Calculated properties

- (10-10) Sr₂Mg₆Zn₃ surface [P-62m, No. 189], film thickness 14.7 Å: DFT-PBEsol work function 3.3 eV
- Cu₃Al₃SiSe₈ [P-4, No. 81]: HSE03 calculated band gap 2.4 eV
- Nb₅Au [P-1, No. 2]: DFT-r2SCAN lattice constant a 3.465 Å, lattice constant b 5.397 Å, lattice constant c 6.389 Å, density 10.21 g/cm³, mean distance to the nearest neighbour 2.837 Å, mean distance from Au to its 14 nearest neighbours 3.058 Å
- Nb₃B₂ [P4/mbm, No. 127], Y replacing Nb (Y_Nb) (6-fold site), 1-in-18 replacement: DFT-HSE06 substitution energy 2.9 eV
- Y₄ZnSe₃ [I4/mmm, No. 139], P replacing Se (P_Se) (site 1 of 2), 1-in-12 replacement: r2SCAN+D3(BJ) substitution energy 0.6 eV
- LaRhPdGa₂ [I-4m2, No. 119], Zn replacing Ga (Zn_Ga), 1-in-10 replacement: r2SCAN+SOC (remark: doubtful: it includes the strain energy of another functional's geometry) substitution energy 0.6 eV
- (11-20) Ba₂AuO₂Br surface [R-3m, No. 166], film thickness 4.3 Å: DFT-PBEsol ionization potential 3.5 eV
- (101) Ca₃W₂N₆ surface [I4/mmm, No. 139], film thickness 11.4 Å: DFT (LDA) (remark: doubtful: it includes the strain energy of another functional's geometry) surface energy 1.4 J/m²